Compound & Symmetry & Theory & Energy separation ΔE to the next valence band [eV] \\
\hline
12R-PbI2 & R-3m & r2SCAN+rVV10 & 0.30 \\